Computed values

| Compound | System | Functional | Remark | Result |
|---|---|---|---|---|
| Hf₃₃.₃₃O₆₆.₆₇ glass | Ti replacing Hf (Ti_Hf), mean across sites | HSE06 | this method missed its lab check; a learned potential made the glass | vertical level above valence band (charge -2 to -1) 4.19 eV; vertical level below conduction band (charge -2 to -1) 1.43 eV |
| N₄₀O₂₀Si₄₀ glass | Sb replacing Si (Sb_Si), mean across sites | HSE06 | this method missed its lab check in oxides; a learned potential made the glass | vertical level above valence band (charge +1 to 0) 3.33 eV; vertical level below conduction band (charge +1 to 0) 1.37 eV; vertical level above valence band (charge 0 to +1) 0.17 eV; vertical level below conduction band (charge 0 to +1) 4.52 eV; vertical level above valence band (charge 0 to -1) 2.86 eV; vertical level below conduction band (charge 0 to -1) 1.82 eV |
| amorphous InGaZnO4 | Pt_In, mean of the individual site values | HSE06 | this method missed its lab check; a learned potential made the glass; often inside a band | vertical level above valence band (charge 0 to -1) 3.45 eV; vertical level below conduction band (charge 0 to -1) -0.73 eV |
| O₆₆.₆₇Zr₃₃.₃₃ glass | Pt replacing Zr (Pt_Zr), mean across sites | HSE06 | this method missed its lab check; a learned potential made the glass; only 1 of 6 sites gave a value | vertical level above valence band (charge -2 to -3) 5.56 eV; vertical level below conduction band (charge -2 to -3) -0.42 eV |